Simulation summary

amorphous In-Ga-O with In:Ga = 2:1, O atom (bonded to 3 In and 1 Ga; 3.43 Å from the defect) at an O vacancy holding one H (charge +1; as H on metal; the missing O was bonded to 4 In; nearest metals In at 2.2 Å, In at 2.2 Å, In at 2.5 Å, In at 2.6 Å and Ga at 3.6 Å); r²SCAN (remark: not checked against measurements; a learned potential made the glass; without the cell's charged background, about 0.2 eV higher per unit of positive charge; with the core hole its sign may differ); initial-state O 1s binding-energy shift (relative to its element's mean in the defect-free film) -0.18 eV; initial-state O 1s binding-energy shift (relative to the same atom without the defect) 0.03 eV
otherwise H-passivated Si(001)-(2×1) surface, band of the umbrella of SiH3 bonded to Si (one mode per cell) at the reacting site after the step SiH3CH3(g) → SiH3* + CH3* (at the two atoms of one dimer (bare Si and bare Si)), 2.4 nm² surface cell; rev-vdW-DF2 (remark: the product may have lower forms); harmonic wavenumber 832 cm-1
amorphous Ga-Zn-O with Ga:Zn = 5:1, O atom (bonded to 2 Ga and 2 Zn; 2.90 Å from the defect) at interstitial H (charge +1; as a hydroxyl; nearest metals Ga at 2.4 Å, Zn at 2.5 Å, Zn at 2.5 Å, Ga at 2.6 Å and Ga at 2.8 Å); HSE06 on r2SCAN geometries (remark: such values missed their lab check; a learned potential made the glass); quadrupole coupling C_Q of ¹⁷O 3.86 MHz
aqueous-phase Ge-O bond scission by H$_{3}$PO$_{4}$ in the SiGe oxide model cluster Ge(OH)$_{3}$-OSiH$_{3}$, +1 explicit H₂O, etchant 1 mol/L, alternative associative pathway (not the lowest-barrier one found); PBE0-D3(BJ)/SMD//B3LYP-D4 (remark: this method missed its lab check); Gibbs energy barrier at 25 °C (largest rise from the reactants or any minimum reached first) 42.4 kJ/mol
theta-Al2O3 (C2/m), F on O's site next to F on O's site, charge -1, spin 1/2, on the O site with 3 Al at a mean 1.83 Å and the O site with 3 Al at a mean 1.79 Å, about C1 symmetry, nucleus: F with 3 Al at 1.96 to 2.02 Å and 1 F at 2.14 Å, part of the defect, 1.98 Å from the atom with the most spin; PBEsol on HSE06 geometries; net spin on the atom (in its Voronoi cell) 0.028 electrons
otherwise H-passivated Ge(001)-2×1 surface, reaction F* + H* → HF(g) (recombinative desorption) at facing atoms of two dimer rows (Ge-F and Ge-H), 2.56 nm² supercell; r2SCAN+rVV10 (remark: a state with two lone dangling bonds may have a lower, spin-polarized form); zero-point correction to the reaction energy (to the separated products) -0.01 eV
gas-phase dissociative ionization e⁻ + YCl2(NHtBu) → YCl(NHtBu) + Cl⁺ + 2 e⁻; PBE0-D3(BJ)//ωB97X-D3(BJ) (remark: not checked against measurements); thermochemical threshold energy at 0 K 18.29 eV
monoclinic hafnium oxide, pair made of a lanthanum-on-hafnium substitution and a carbon-on-oxygen substitution, 4-fold Hf-coordinated O site, mean distance 2.20 Å, total magnetic moment 0 μB for q = -1 and 1 μB for q = -2, metastable configuration for q = -1; r2SCAN + one-dimensional multiphonon theory with HSE06 coupling (remark: a lower electronic state was found; the host also self-traps holes; other routes probably dominate; depends on where the coupling is taken; such values missed their lab check badly, and real capture can be far faster); direct multiphonon capture cross-section at 300 K (hole capture at charge -2) 2.4e-18 cm²
β-silicon nitride, pair made of a silicon-on-nitrogen antisite defect and an oxygen-on-nitrogen substitution, charge -1, spin 1/2, on the N site with 3 Si at a mean 1.74 Å and the N site with 3 Si at a mean 1.74 Å, about C1 symmetry, nucleus: Si with 3 N at 1.75 to 1.78 Å, with the most spin; DD-PBE0 on HSE06 geometries; net spin on the atom (in its Voronoi cell) 0.411 electrons
H$_{3}$PO$_{4}$-mediated Sc–N bond scission in the ScN model cluster ScCl$_{2}$(H$_{2}$O)-NHSc(OH)$_{2}$(H$_{2}$O) in water, 3 added explicit waters, c(etchant) = 1 mol/L, via initial addition of the new group to the metal; PBE0-D3(BJ)/SMD//B3LYP-D4 (remark: this method missed its lab check; no saddle was found, so a constrained structure stands in for it; includes the metal's uptake of water; the metal may hold too few waters; forms with a further bridge, which can be much lower, were left out); Gibbs energy of the second transition state relative to the separated reactants (Sc-N breaks, 25 °C) -76.2 kJ/mol
wurtzite GaN (P63mc), Au on Ga's site, charge 0, spin 1, about Cs symmetry, nucleus: N with 3 Ga at 1.93 to 1.95 Å and 1 Au at 2.20 Å, 2.2 Å from the atom with the most spin, mean of 2 alike; PBEsol on HSE06 geometries (remark: the ground state is unsure); isotropic ¹⁴N hyperfine coupling a 13.5 MHz; axial ¹⁴N hyperfine coupling b (A∥ = a + 2b) 7.97 MHz; quadrupole coupling eQVzz/h of ¹⁴N 2.15 MHz; net spin on the atom (in its Voronoi cell) 0.352 electrons
Ta_Hf-doped HfS$_{2}$ (P-3m1) at 2.08% site fraction, 3.1×10²⁰ Ta/cm³, neutral dopants periodically arranged in the layered bulk, cell fixed to the undoped r2SCAN+rVV10 one, spin-orbit interaction omitted; TASK on r2SCAN+rVV10 geometries (remark: not checked against measurements; one dopant per cell can't show mixed charge states); number of free carriers per dopant in the host's bands 0.00
free-standing hexagonal BN monolayer with one N atom replaced by Nb; HSE06 (remark: such values missed their lab check); transition level above valence band (+2/+1) -1.26 eV; transition level relative to the vacuum level (+2/+1) -7.82 eV
the reaction Cu(P(CH3)3)Cp(g) + 1/2 HCOOH(g) → Cu(s) + CpH(g) + P(CH3)3(g) + 1/2 CO2(g); r2SCAN+rVV10//rev-vdW-DF2 (remark: this method missed its lab check, putting depositions too far uphill); electronic reaction energy -0.28 eV; reaction free energy with each gas at 1 bar (200 °C) -0.94 eV; reaction free energy with each gas at 1 bar (300 °C) -1.06 eV; reaction free energy with each gas at 1 bar (400 °C) -1.18 eV
polar orthorhombic (Pca21) Hf0.5Zr0.5O2 with Y on 6.25% of the cation sites and H on 3.12% of the anion sites, stress-free, one quasi-random Hf15Zr15Y2O62H2 cell; r2SCAN+rVV10; mean Bader charge of Y 2.23 e; mean Bader charge of Hf 2.72 e; mean Bader charge of Zr 2.68 e; mean Bader charge of O -1.36 e; mean Bader charge of H -0.66 e
titanium (No. 194), suspended (10-11)-oriented film, 0.45 nm in thickness,, 4 atomic planes, both surfaces ending in Ti 0.37 Å above the adjacent plane as cut; RPBE on rescaled r2SCAN geometries (remark: this method missed its lab check on elements' work functions); work function 3.78 eV
bare Ru(0001) surface, band of the antisymmetric C-H stretch of CH3 bonded to O (2 modes per cell) at the reacting site before the step OMe* → H2C=O* + H* (earlier: OMe is adsorbed alone), 1.0 nm² surface cell; r2SCAN+rVV10 (remark: such values missed their lab check in r2SCAN+rVV10); harmonic wavenumber (intensity-weighted mean) 3096 cm-1; anharmonic wavenumber (Morse estimate) 2964 cm-1; harmonic wavenumber with D in place of H 2298 cm-1
SiH$_{2}$I$_{2}$(ad) → SiHI$_{2}$(ad) + H(ad) on RuSi(110) (CsCl prototype, Ru/Si-terminated) with PF$_{3}$ precoverage 3.1 nm⁻², supercell area of 0.97 nm²; harmonic transition-state theory on rev-vdW-DF2 (remark: this method missed its lab check on clean surfaces' barriers); log10 of the backward rate constant in s⁻¹ (300 °C, per site at unit coverages) 4.9; log10 of the reaction probability per collision from the gas (300 °C, if the layer doesn't block it) 0.0
a free-standing (010) film of 6 cation layers cut from brookite (Pbca) TiO2, indexed on a 9.2 × 5.4 × 5.1 Å cell, with 2 HF taken up on each face per 47 Å² cell; r2SCAN+rVV10 (remark: the same calculation in HSE06 missed its lab check; sensitive to the arrangement of H; the k-mesh can miss a band edge); ionisation energy (from the bulk band edge, face with the higher vacuum level) 8.27 eV; ionisation energy (from the bulk band edge, face with the lower vacuum level) 7.88 eV
Mo (Im-3m), solute Zn on the (110) surface, unreconstructed, with the step along [1-11], on the vicinal (5 4 -1) surface with terraces 11.5 Å wide, one Zn per 8.1 Å of step, with Zn as an adatom on the terrace; PBEsol; height above the unrelaxed terrace 1.92 Å; shortest Zn-Mo distance 2.59 Å
non-crystalline In–Ga–Zn oxide with [In]:[Ga]:[Zn] = 2:1:3, O atom (neighbours Ga at 1.87 Å (which has 4 O), Ga at 1.92 Å (4 O), Zn at 2.00 Å (4 O); 1.8 Å from the defect) at an O vacancy (charge +2; the missing O was bonded to 1 In, 1 Ga and 2 Zn; nearest metals Zn at 2.2 Å, Ga at 2.3 Å, Zn at 2.4 Å, In at 2.6 Å and Zn at 3.4 Å); r2SCAN with half a core hole (remark: such values missed their lab check; a learned potential made the glass); shift of the onset of the O K-edge absorption (relative to the same atom without the defect) -0.03 eV; shift of the centroid of the O K-edge absorption (relative to the same atom without the defect) -0.42 eV
aqueous cleavage of the In-O bond of In(OH)2(H2O)-OZn(OH)(H2O)2 (a cluster model of an oxide of In, Ga, Zn or Sn, such as IGZO or ITO) by acid hydrolysis with H3O⁺, reactants plus 3 explicit H2O, etchant conc. 1 M, hydrolysis route; r2SCAN-D4/SMD//B3LYP-D4 (remark: this method missed its lab check; the metal has fewer neighbors than in many solids, so may react far more easily than its film; the metal may hold too few waters; ωB97M-V's barriers on metals are below measured ones; forms with a further bridge, which can be much lower, were left out); Gibbs energy barrier at 25 °C (largest rise from the reactants or any minimum reached first) 30.7 kJ/mol; log10 of the Eyring rate per bond in s⁻¹ (25 °C, 1 mol/L of etchant) 7.4
amorphous In-Ga oxide (In:Ga = 1:5), Ga atom (bonded to 4 O at 1.79 to 1.89 Å) (the higher in coupling of 2 such), defect-free, quenched sample 6; LAK on r2SCAN geometries (remark: such values missed their lab check; a learned potential made the glass); quadrupole coupling C_Q of ⁷¹Ga 24.8 MHz
non-crystalline In–Ga–Zn oxide with [In]:[Ga]:[Zn] = 5:1:3, O atom (bonded to 2 In and 1 Zn at 1.89 to 2.10 Å), defect-free quenched configuration #5; LAK on r2SCAN geometries (remark: such values missed their lab check; a learned potential made the glass; the sign means little, as η is near 1); quadrupole coupling C_Q of ¹⁷O -2.98 MHz